Calculated properties

Crystal; Symmetry; System; Theory; Remark; Result; observed
MnPt2Cu6; C2/m; (001) surface, 11.1 Å film; HSE06; not the ground state; theoretical electronic band gap 0.00 eV; -
Ga2Al2As3Sb; Cmm2; Si substituting for As (site 1 of 2), 1 in 12; PET-OMAD-S (machine-learned potential); -; substitutional energy 1.29 eV; -
La₂WN₄; Fddd, no. 70; (010)-oriented surface, 5.3 Å film; HSE06; -; theoretical smallest valence-to-conduction band gap at the same k-point 2.369 eV; -
CaV₂O₆; C2/c, no. 15; -; BEEF-vdW; -; theoretical electronic band gap 3.29 eV; -
VFe4Au; F-43m; Ta substituting for V, 1 in 4; r2SCAN; doubtful; "density of states N(E) averaged over approximately EF ± 0.4 eV 0.603 states/eV per atom; spin polarization near the Fermi level -41.32 %; total magnetic moment per cell 31.23 Bohr magnetons; largest atomic spin magnetic moment 2.652 Bohr magnetons"; -
Ba₂Pd₆BSb; C2/m, no. 12; neutral vacant Ba site, 30-atom cell; HSE06; -; density of states N(E) averaged over approximately EF ± 0.4 eV 0.379 states/eV per atom; -
AgCu2PSe4; I-42m; -; SevenNet-l3i5 (machine-learned potential); without LO-TO splitting; highest phonon wavenumber at q = 0 (without LO–TO splitting) 324 cm⁻¹; -
Pb3O4; Pbam; Nb substituting for Pb (site 1 of 2), 1 in 12; HSE06; doubtful: the run may have ended in a false, metastable or unconverged electronic or spin state; "theoretical largest Eg near the Fermi energy 0.502 eV; theoretical energy gap between occupied and unoccupied states 0.000 eV; total magnetic moment per cell 0.000 Bohr magnetons; largest atomic spin magnetic moment 0.000 Bohr magnetons"; undoped Pb3O4 (red lead, P42/mbc): band gap = 2.25 eV
Ra2AuInO4; P4/mmm; Pb substituting for Au, 1 in 4; r2SCAN; -; "total magnetic moment per cell 1.001 Bohr magnetons; largest atomic spin magnetic moment 0.227 Bohr magnetons"; -
rutile-type CaCl₂; -; Y dopant on a Ca site, 1 in 8; r2SCAN; -; "theoretical largest Eg near the Fermi energy 5.109 eV; theoretical energy gap between occupied and unoccupied states 0.598 eV"; undoped CaCl2 (Pnnm): band gap = 10.5 eV (single crystal, XPS and quantum yield)
In5GaAs2Sb4; C2; -; PBEsol; -; bulk modulus B0 48 GPa; -
CsRbCd₂As₂; P4mm, no. 99; -; r2SCAN+SOC; -; volume per atom 31.0 Å³/atom; -
hexagonal WC; P-6m2, no. 187; Ru dopant on a W site, 1 in 18; OFR2; -; density of states N(E) averaged over approximately EF ± 0.4 eV 0.132 states/eV per atom; -
Y4PdZn2Al; R-3m; -; r2SCAN; -; volume per atom 22.5 Å³/atom; -
BaAuIn2Ge; I4mm; neutral Au vacancy, 25-atom cell; r2SCAN; -; density of states N(E) averaged over approximately EF ± 0.4 eV 0.360 states/eV per atom; -
Pd₂Au; I4/mmm, no. 139; -; HSE06; -; density of states N(E) averaged over approximately EF ± 0.4 eV 0.739 states/eV per atom; -
Co5Si3; P63/mcm; neutral Si vacancy, 32-atom cell; PBEsol; -; "density of states N(E) averaged over approximately EF ± 0.4 eV 0.966 states/eV per atom; spin polarization near the Fermi level -48.92 %; total magnetic moment per cell 14.1 Bohr magnetons; largest atomic spin magnetic moment 1.171 Bohr magnetons"; -
MnPd₄Al₅; P4/mmm, no. 123; (101)-oriented surface, 11.8 Å film; PBEsol; -; net magnetization 0.19 μB/atom; -
Pt₇Ni; Fm-3m, no. 225; Fe dopant on a Ni site, 1 in 4; HSE06; doubtful: the cells may be in different spin or electronic states, so their differences needn't come from the stated change; substitutional energy -2.69 eV; -
LaRuSi2; P21/m; (010) surface, 6.1 Å film; HSE06; doubtful: it includes the strain energy of another functional's geometry; E_surf 1.57 J/m²; -
Hf₂RuSi₂; C2/m, no. 12; (010)-oriented surface, 6.0 Å film; PBEsol; -; E_surf 2.67 J/m²; -
Hf₂TiN₃; P2₁/m, no. 11; O dopant on a N site (next to 5 Hf and 1 Ti), 1 in 12; HSE06; doubtful: it includes the strain energy of another functional's geometry; substitutional energy -1.00 eV; -
NbVB2; I41md; -; r2SCAN; -; volume per atom 10.3 Å³/atom; -
Sc₅Co₂; C2/c, no. 15; (001)-oriented surface, 12.6 Å film; PET-OMat-S (machine-learned potential); -; E_surf 1.28 J/m²; -
Pt₂Au₄GaSn₅; P1, no. 1; far pair; HSE06; -; density of states N(E) averaged over approximately EF ± 0.4 eV 0.306 states/eV per atom; -
Na₂MgSnSe₄; I-4, no. 82; -; mTASK; -; me* 1.55 mₑ; -
Zr6GeSb2; P31m; neutral Sb vacancy, 27-atom cell, from the pure elements; r2SCAN+SOC; doubtful: it includes the strain energy of another functional's geometry; formation energy 4.41 eV; -
MnCu₄ZnAl₂; P4/mmm, no. 123; neutral Al-on-Mn antisite, 32-atom cell, from the pure elements; r2SCAN; doubtful: it includes the strain energy of another functional's geometry; formation energy 0.11 eV; -
ScFe4P2; P42/mnm; (100) surface, 10.2 Å film; PBEsol+DMFT; -; "largest long-lived d-shell local moment in the paramagnetic state 2.007 Bohr magnetons; largest instantaneous d-electron local moment 2.442 Bohr magnetons; ratio of the quasiparticle effective mass to the band mass 2.507"; -
Hf₂RuRh; Fm-3m, no. 225; neutral vacant Ru site, 32-atom cell; HSE12s; -; density of states N(E) averaged over approximately EF ± 0.4 eV 0.611 states/eV per atom; -
ZrOTe; P4/nmm, no. 129; atomically thin sheet, 1 layer; HSE06+D3; -; EA 4.19 eV; -
BaPdAg2; R-3m; -; LDA; -; "density of states N(E) averaged over approximately EF ± 0.2 eV 0.402 states/eV per atom; Fermi velocity averaged over the Fermi surface 6.404 10⁵ m/s"; -